Calculated properties

amorphous In-Ga-Zn oxide (In:Ga:Zn = 3:1:2), O atom (bonded to 1 In, 1 Ga and 1 Zn; 1.72 Å from the defect) at an O vacancy holding two H (charge +2; as one H on metal and a hydroxyl; the missing O was bonded to 1 In and 2 Zn; nearest metals Zn at 1.9 Å, Zn at 2.0 Å, In at 2.1 Å, In at 3.3 Å and Ga at 3.4 Å)
functional: HSE06 on r2SCAN geometries
remark: such values missed their lab check; a learned potential made the glass; the sign means little, as η is near 1
C_Q (e²qQ/h) of ¹⁷O: 4.31 MHz

amorphous In-Ga-Zn oxide (In:Ga:Zn = 4:1:1), O atom (bonded to 4 In and 1 Zn at 2.08 to 2.53 Å), defect-free, quenched sample 5
functional: r2SCAN with semicore states
remark: such values missed their lab check; a learned potential made the glass
C_Q (e²qQ/h) of ¹⁷O: -0.95 MHz

amorphous phase of In-Ga-Zn-O with 1:1:2 cation stoichiometry, O atom (bonded to 2 In, 1 Ga and 1 Zn; 3.88 Å from the defect) at an O vacancy with one H 2.2 Å away (charge -1; as H on metal; the missing O was bonded to 2 Ga and 1 Zn; the metals nearest to the vacant site are Ga at 1.6 Å, Zn at 1.7 Å, Ga at 2.7 Å, Zn at 3.1 Å and Zn at 3.2 Å)
functional: r²SCAN
remark: such values missed their lab check; a learned potential made the glass; metals trap two of the electrons, and in HSE06 such forms are almost never as stable as charge +1; includes a lasting rearrangement of the glass
C_Q (e²qQ/h) of ¹⁷O: 3.04 MHz
EFG tensor asymmetry: 0.55

amorphous InGaZnO4, O atom (bonded to 1 In and 2 Ga; 3.19 Å from the defect) at interstitial H (charge -1; as a hydroxyl; nearest metals Ga at 2.6 Å, Ga at 2.7 Å, In at 2.9 Å, Ga at 3.0 Å and Ga at 3.4 Å)
functional: LAK on r2SCAN geometries
remark: such values missed their lab check; a learned potential made the glass; metals trap two of the electrons, and in HSE06 such forms are almost never as stable as charge +1; includes a lasting rearrangement of the glass
C_Q (e²qQ/h) of ¹⁷O: 4.01 MHz

amorphous Ga2O3, O atom (bonded to 3 Ga; 2.69 Å from the defect) at an O vacancy holding two H (charge 0; as two H on metals; the missing O was bonded to 3 Ga; nearest metals Ga at 1.6 Å, Ga at 2.0 Å, Ga at 2.1 Å, Ga at 3.0 Å and Ga at 3.6 Å)
functional: r²SCAN
remark: such values missed their lab check; a learned potential made the glass
C_Q (e²qQ/h) of ¹⁷O: 4.71 MHz
EFG tensor asymmetry: 0.40

amorphous In-Ga-O with In:Ga = 2:1, O atom (bonded to 4 In at 2.11 to 2.53 Å), defect-free, quenched sample 4
functional: r2SCAN with semicore states
remark: such values missed their lab check; a learned potential made the glass
C_Q (e²qQ/h) of ¹⁷O: 2.69 MHz

amorphous phase of In-Ga-Zn-O with 1:1:4 cation stoichiometry, O atom (bonded to 1 In, 1 Ga and 1 Zn; 2.97 Å from the defect) at an O vacancy (charge +2; the missing O was bonded to 1 In, 1 Ga and 2 Zn; nearest metals Zn at 2.6 Å, In at 2.6 Å, Ga at 2.7 Å, Zn at 2.8 Å and Ga at 3.2 Å)
functional: LAK on r2SCAN geometries
remark: such values missed their lab check; a learned potential made the glass
C_Q (e²qQ/h) of ¹⁷O: 4.18 MHz

amorphous In2O3, O atom (bonded to 4 In; 3.20 Å from the defect) at an O vacancy with one H 2.8 Å away (charge -1; as H on metal; the missing O was bonded to 4 In; the metals nearest to the vacant site are In at 1.8 Å, In at 2.1 Å, In at 2.1 Å, In at 2.6 Å and In at 3.7 Å)
functional: r²SCAN
remark: such values missed their lab check; a learned potential made the glass; it may ionize in a larger cell; metals trap two of the electrons, and in HSE06 such forms are almost never as stable as charge +1
C_Q (e²qQ/h) of ¹⁷O: -2.04 MHz
EFG tensor asymmetry: 0.73

amorphous Ga-Zn-O with Ga:Zn = 1:2, O atom (bonded to 2 Ga and 2 Zn; 2.03 Å from the defect) at an O vacancy (charge +2; the missing O was bonded to 1 Ga and 3 Zn; nearest metals Zn at 2.1 Å, Ga at 2.3 Å, Zn at 2.5 Å, Zn at 2.7 Å and Zn at 2.9 Å)
functional: HSE06 on r2SCAN geometries
remark: such values missed their lab check; a learned potential made the glass; includes a lasting rearrangement of the glass
C_Q (e²qQ/h) of ¹⁷O: 4.85 MHz

amorphous In-Ga-O with In:Ga = 1:2, O atom (bonded to 1 In and 2 Ga at 1.85 to 2.15 Å), defect-free, quenched sample 5
functional: r2SCAN with semicore states
remark: such values missed their lab check; a learned potential made the glass
C_Q (e²qQ/h) of ¹⁷O: 5.59 MHz

amorphous In-Ga oxide (In:Ga = 1:1), O atom (bonded to 1 In and 2 Ga; 2.65 Å from the defect) at interstitial H (charge -1; as H on metal; nearest metals Ga at 1.5 Å, Ga at 1.7 Å, Ga at 2.9 Å, In at 3.0 Å and In at 3.3 Å)
functional: LAK on r2SCAN geometries
remark: such values missed their lab check; a learned potential made the glass; usually not the lowest form at this charge
C_Q (e²qQ/h) of ¹⁷O: 4.99 MHz

amorphous Ga-Zn-O with Ga:Zn = 2:1, O atom (bonded to 2 Ga and 2 Zn at 1.87 to 2.23 Å), defect-free, quenched sample 7
functional: r2SCAN with semicore states
remark: such values missed their lab check; a learned potential made the glass
C_Q (e²qQ/h) of ¹⁷O: -3.75 MHz

amorphous phase of In-Ga-Zn-O with 5:1:6 cation stoichiometry, O atom (bonded to 1 In and 2 Zn; 3.46 Å from the defect) at an O vacancy with one H 2.7 Å away (charge -1; as H on metal; the missing O was bonded to 2 In and 2 Zn; the metals nearest to the vacant site are In at 1.7 Å, Zn at 1.9 Å, In at 2.0 Å, Zn at 2.7 Å and Ga at 3.6 Å)
functional: LAK on r2SCAN geometries
remark: such values missed their lab check; a learned potential made the glass; it may ionize in a larger cell; metals trap two of the electrons, and in HSE06 such forms are almost never as stable as charge +1
C_Q (e²qQ/h) of ¹⁷O: 2.63 MHz

amorphous In-Zn-O with In:Zn = 1:1, O atom (bonded to 1 In and 3 Zn; 3.77 Å from the defect) at an O vacancy with one H 2.3 Å away (charge -1; as H on metal; the missing O was bonded to 1 In and 3 Zn; the metals nearest to the vacant site are In at 1.9 Å, Zn at 2.0 Å, Zn at 2.2 Å, Zn at 2.2 Å and In at 3.0 Å)
functional: LAK on r2SCAN geometries
remark: such values missed their lab check; a learned potential made the glass; it may ionize in a larger cell; metals trap two of the electrons, and in HSE06 such forms are almost never as stable as charge +1
C_Q (e²qQ/h) of ¹⁷O: 1.94 MHz

amorphous phase of In-Ga-Zn-O with 5:1:3 cation stoichiometry, O atom (bonded to 1 In, 1 Ga and 2 Zn at 1.90 to 2.22 Å), defect-free, quenched sample 6
functional: LAK on r2SCAN geometries
remark: such values missed their lab check; a learned potential made the glass
C_Q (e²qQ/h) of ¹⁷O: 2.18 MHz

amorphous In-Zn-O with In:Zn = 1:5, O atom (bonded to 1 In and 3 Zn; to 4 Zn without the defect; 2.21 Å from the defect) at an O vacancy (charge +2; the missing O was bonded to 4 Zn; nearest metals Zn at 2.2 Å, Zn at 2.2 Å, Zn at 2.3 Å, Zn at 2.6 Å and In at 2.9 Å)
functional: r²SCAN
remark: such values missed their lab check; a learned potential made the glass; the sign means little, as η is near 1
C_Q (e²qQ/h) of ¹⁷O: 1.82 MHz
EFG tensor asymmetry: 0.96